First-principles data

formula & system & method & remark & transition level above valence band of amorphous InGaZnO4 (+3/+2) [eV] & transition level above valence band of amorphous InGaZnO4 (+2/+1) [eV] \\
\hline
an O vacancy with added H near the interface of amorphous SiO2 on amorphous InGaZnO4 & 5.6 Å into the amorphous SiO2 from interface 2 & HISS & one site in one model; a metastable level in HSE06; the passivant doesn't stay bonded at the defect; its depth differs with its charge; the same calculation in HSE06 missed its lab check & 2.77 & 2.18 \\